Formula	Case	Method	Remark	Impurity segregation energy with respect to a substitutional lattice site in bulk CuAl2 (negative if bound) [eV]
theta-phase CuAl2, (101)[010] symmetric tilt GB, Ta on Al site	solute at the Al site with the most free volume, 1 atom per 0.92 nm²	DFT (r2SCAN)	not checked against measurements; a lower structure of the clean boundary exists	0.18